Computed values

With transition-state theory on HSE06-D3(BJ)//r2SCAN+rVV10, we obtain for the reaction GeH2* → GeH* + H* (decomposition of an adsorbed fragment; the group's H moves to a surface Ge atom that is bonded to its site) bridging neighbouring atoms of two dimers in one row (Si and Si) on otherwise clean Si0.5Ge0.5(001)-(2×1) coherently strained to Si (−2.0% strain) (2.36 nm² cell) (remark: r2SCAN+rVV10 missed its lab check on barriers; a state with two lone dangling bonds may have a lower, spin-polarized form; one random arrangement of the alloy) a log10 k (k in s⁻¹) at 400 °C of 6.4, a log10 k (k in s⁻¹) at 600 °C of 7.9, a log10 k (k in s⁻¹) at 800 °C of 8.9 and a log10 k (k in s⁻¹) at 1000 °C of 9.6.

With transition-state theory on rev-vdW-DF2//r2SCAN+rVV10, we obtain for the etch step (*Si)2(*SiH)Si(OH) + H2O(g) + H2O(g) → (*Si)(*SiH)Si(OH)2 + *SiH + H2O(g) (H2O breaking the Si-Si back bond, with a second H2O as the proton's relay) on Si(100)-(2×1):H with one H on each dimer atom (1.18 nm² cell) (remark: r2SCAN+rVV10 missed its lab check on barriers) a log10 of the surface reaction rate constant in s⁻¹ at 25 °C, from the adsorbed state of -14.5, a log10 of the surface reaction rate constant in s⁻¹ at 250 °C, from the adsorbed state of -3.8 and a log10 of the surface reaction rate constant in s⁻¹ at 600 °C, from the adsorbed state of 1.8.

Calculations on the reaction O-Hf(NEtMe)3* + HCOOH → O-Hf(NEtMe)2(O2CH)* + HNEtMe (co-reactant's ligand exchange; following O-H* + Hf(NEtMe)4 → O-Hf(NEtMe)3* + HNEtMe; the grafted Hf is bonded to one O and one OH of the surface) on α-cristobalite SiO2(101) with 4.9 single silanols per nm² (1.63 nm² cell) with transition-state theory on ωB97M-V//r2SCAN+rVV10 (remark: r2SCAN+rVV10 missed its lab check on barriers; a higher saddle may lie on the way; a lower path may exist; the saddle may be that of another motion) yield a log10 of the surface reaction rate constant in s⁻¹, starting from the adsorbed state, at 300 °C of 7.5 and a log10 of the surface reaction rate constant in s⁻¹, starting from the adsorbed state, at 400 °C of 8.3.